Computed values

cinnabar-type mercury(II) telluride | PBE | bulk modulus: 11 GPa; vs experiment: HgTe (F-43m): bulk modulus 45.5 GPa
BiSbTe3 (R3m) | rev-vdW-DF2 | energy of formation: -0.18 eV/atom
zinc-blende cadmium(II) telluride, uniaxial strain ∥ [001]: +0.8% | HSE06 | computed smallest direct gap: 1.442 eV; vs experiment: unstrained CdTe (F-43m): band gap 1.5 eV (bulk)
ScIn2AlO6 (R3) | PBEsol | volume: 11.3 Å³/atom
InGa3Sb4 (P-43m), -2.25% biaxial strain in the (111) plane | B3LYP (remark: doubtful: the run may have ended in a false, metastable or unconverged electronic or spin state) | computed smallest direct gap: 0.596 eV; vs experiment: unstrained Ga0.75In0.25Sb (alloy, F-43m): band gap 0.5 eV (polycrystal, 300 K, electrical and optical)
HfZr2O6 (C2), uniaxial strain ∥ [001]: -3% | PBE | longest distance from O to its first shell of neighbours: 1.962 Å | mean transverse strain: 1.309 %
hcp elemental rhodium | LDA (VWN) | density of states within about 0.2 eV of the Fermi level: 1.586 states/eV per atom
Ta3BC2 (I4/mmm), under an applied pressure of 16 GPa | PET-OMat-S (machine-learned potential) | volume: 11.0 Å³/atom
B2 caesium iodide | MS2 | hole mass (harmonic mean over directions): 1.043 m_e
SnZnO2 (P4mm) | SevenNet-0+D3(BJ) (machine-learned potential) (remark: doubtful: it relaxed to a cell whose proportions differ from the given one's by over 8%) | energy of formation: -1.20 eV/atom
Ga2Al3As4Sb (R3m) | GFN1-xTB (tight binding) (remark: without LO-TO splitting) | top optical phonon: 395 cm-1
Cd2PI (P3m1), +1% uniaxial strain along [11-20] | LDA | energy relative to the unstrained cell: 0.425 meV/atom | uniaxial stress, positive in tension: 0.465 GPa
Ni2SeTe, free-standing 2D crystal, -1.2% uniaxial strain along the shortest lattice vector | rSCAN (remark: doubtful) | work function: 5.10 eV
PtCrO2 (R-3m) | PBEsol (remark: not the ground state) | net moment: 0.73 μB/atom
In3AlGa2As6 (P31m) | PBEsol | bulk modulus: 61 GPa
Ga3P2As (Imm2) | PBEsol | bulk modulus: 80 GPa
Pb3Zr2O7 (I4/mmm) | LAK | mean electron mass: 0.45 m_e
Bi2RuAlO6 (Fm-3m) | PBEsol (remark: doubtful) | largest spin moment on one atom: 0.410 μB
RuCS (Pmn21), (100) in-plane biaxial strain of -2.4% | PBE | lattice constant a: 2.906 Å | lattice constant b: 5.310 Å | lattice constant c: 4.482 Å | density: 6.969 g/cm³ | mean distance to the nearest neighbour: 1.836 Å | shortest distance from S to its first shell of neighbours: 1.737 Å
Ba3Hg3As2P (P-6) | PET-OMat-S (machine-learned potential) | lowest optical phonon at the zone centre (negative if imaginary): -75.70 cm⁻¹
Ge13Sn3 (Cm) | MACE-MPA-0 (machine-learned potential) | volume: 25.5 Å³/atom
YGaN2 (R-3m) | revPBE | energy of formation: -0.82 eV/atom
Na2Cd3Te4 (P-43m) | AM05 (remark: without LO-TO splitting) | top optical phonon: 234 cm-1
BaMn9Sn4 (I4/mcm) | PBE | lattice constant a: 8.808 Å | lattice constant c: 12.76 Å
Bi2Te3 (dibismuth tritelluride), free-standing 2D crystal | PBE | ionization energy: 5.44 eV
AgTlTeO3 (Iba2), under +1.12% shear between [100] and [010] | rev-vdW-DF2 | mean distance to the nearest neighbour: 2.086 Å | shortest distance from Te to its first shell of neighbours: 1.906 Å | longest distance from Te to its first shell of neighbours: 1.915 Å
AuCu3Sn4 (C2) | PBE+D3(BJ) (remark: doubtful: it includes the strain energy of another functional's geometry) | energy of formation: -0.07 eV/atom
Be5Hf (P6/mmm) | r2SCAN (remark: doubtful: it includes the strain energy of another functional's geometry) | energy of formation: -0.25 eV/atom
RbLaTiO4 (I4mm), under biaxial strain of -2.4% in the (100) plane, other dimensions fixed | CHGNet 0.3.0 (machine-learned potential) | energy relative to the unstrained cell: 8.334 meV/atom | mean in-plane stress, positive in tension: -3.366 GPa
MgHg3S3Se (Pm), (001) in-plane biaxial strain of -1% | PBE (remark: doubtful: the gap is so narrow that the bands may be crossed or inverted) | computed smallest direct gap: 0.040 eV
zinc-blende GaSb (F-43m) | PBEsol | energy of formation: -0.14 eV/atom; vs experiment: formation enthalpy -44 kJ/mol, or -0.228 eV/atom (zincblende, 298 K)
InBNP (P3m1) | PET-MAD-S 1.6+D3(BJ) (machine-learned potential) | lowest optical phonon at the zone centre (negative if imaginary): 132.7 cm⁻¹